Computed values

Crystal & Symmetry & System & Method & Remark & Formation energy [eV per atom] & expt. \\
\hline
PdPtAuZn & P4/mmm, No. 123 & superlattice with a 1 + 1 repeat & PBEsol & - & -0.3 & - \\
Fe2Ga & P-3m1 & - & HSE06 & doubtful: it includes the strain energy of another functional's geometry & -0.1 & - \\
TaNb3Co2Ni2 & I4mm & 1 + 1 superlattice & r2SCAN+rVV10 & - & 0.0 & - \\
CuBSeS & I212121 & 1 + 1 superlattice & PBEsol & - & -0.3 & - \\
TiRhCu$_2$Ni$_2$ & Imm2, No. 44 & superlattice with a 1 + 1 repeat & PBEsol & - & -0.2 & - \\
SrCaAg$_2$AsP & P$\bar{3}$m1, No. 164 & superlattice with a 2 + 2 repeat & MS2 & doubtful: it includes the strain energy of another functional's geometry & -0.8 & - \\
W2IrPt & P2/m & 2 + 2 superlattice & r2SCAN & - & -0.3 & - \\
K$_2$AlInSb$_2$ & Cm, No. 8 & superlattice with a 3 + 3 repeat & TPSS & doubtful: it includes the strain energy of another functional's geometry & -0.3 & - \\
Cr$_2$Ru$_2$Fe$_2$InGa & P$\bar{4}$m2, No. 115 & superlattice with a 1 + 1 repeat & PBEsol & - & 0.1 & - \\
NbWIr$_6$ & P$\bar{3}$m1, No. 164 & superlattice with a 2 + 2 repeat & PBEsol & - & -0.5 & - \\
α-ZrPt & - & - & r2SCAN & doubtful: it includes the strain energy of another functional's geometry & -1.2 & formation enthalpy = -190 kJ/mol \\
HgGeSe & Pmmn, No. 59 & - & r2SCAN & doubtful: it relaxed to a cell whose proportions differ from the given one's by over 8% & -0.1 & - \\
CaMgPN$_3$ & Cm, No. 8 & superlattice with a 1 + 1 repeat & r2SCAN & - & -1.2 & - \\
VPdPt$_4$ & C2/m, No. 12 & - & r2SCAN+SOC & doubtful: it includes the strain energy of another functional's geometry & -0.3 & - \\
LiCuAl$_2$Se$_2$S$_2$ & C2, No. 5 & superlattice with a 1 + 1 repeat & r2SCAN+D4 & doubtful: it includes the strain energy of another functional's geometry & -1.1 & - \\
AgAu$_6$In & P$\bar{6}$m2, No. 187 & - & PET-MAD-S 1.6 (machine-learned potential) & - & -0.1 & - \\
NbAu$_3$Zn$_2$ & P4/mmm, No. 123 & - & LDA & doubtful: it includes the strain energy of another functional's geometry & -0.2 & - \\
NiSiGe & P4/mmm, No. 123 & superlattice with a 2 + 2 repeat & r2SCAN & - & -0.2 & - \\
Zn$_4$S$_2$SeTe & I$\bar{4}$, No. 82 & - & revTPSS & doubtful: it includes the strain energy of another functional's geometry & -0.6 & - \\
TaNbAu$_8$Ag$_2$ & P4/mmm, No. 123 & superlattice with a 1 + 1 repeat & HSE06 & doubtful: it includes the strain energy of another functional's geometry & -0.1 & - \\
LaRhBC & P4/nmm, No. 129 & - & r2SCAN & - & -0.5 & - \\
HfNiAuSi$_2$ & I$\bar{4}$m2, No. 119 & - & r2SCAN & - & -0.4 & - \\
tetragonal YNbO$_4$ & I4$_1$/a, No. 88 & - & r2SCAN & - & -3.5 & - \\
Mg$_2$Ag$_2$AsP & P4/nmm, No. 129 & superlattice with a 4 + 4 repeat & PET-OMAD-S (machine-learned potential) & - & -0.3 & - \\